Calculated properties

2H-MoSSe (P6$_3$mc) was studied in r²SCAN, where its (∂E$_g$/∂T)_V at room temperature equals -0.17 meV/K, its electron-phonon zero-point renormalization of the band gap (fixed lattice) equals -34 meV and its explicit electron-phonon contribution to the E$_g$ shift at room temperature (zero-point plus thermal) equals -64 meV.

In2S3 (R-3c) was studied in r²SCAN, where its thermal-expansion term (dE_g/dT)_TE at room temperature equals -0.24 meV/K, its band gap shift due to zero-point lattice expansion equals -40 meV and its thermal expansion contribution to the band gap renormalization at room temperature (including zero-point expansion) equals -87 meV.

F$_5$InMg (C2/c) was studied in r²SCAN, where its thermal-expansion term (dE_g/dT)_TE at room temperature equals -0.08 meV/K, its band gap shift due to zero-point lattice expansion equals -52 meV and its thermal expansion contribution to the band gap renormalization at room temperature (including zero-point expansion) equals -53 meV.

ZrSe3 (P21/m) was studied in r²SCAN, where its (∂E$_g$/∂T)_V at room temperature equals -0.28 meV/K, its electron-phonon zero-point renormalization of the band gap (fixed lattice) equals -72 meV and its explicit electron-phonon contribution to the E$_g$ shift at room temperature (zero-point plus thermal) equals -120 meV.